compound, symmetry, theory, maximum plasma frequency over all directions [eV]
Hf₃ZnN, Pm3̄m, r2SCAN+rVV10, 4.03
HfTeSe, P3m1, r2SCAN+rVV10, 0.36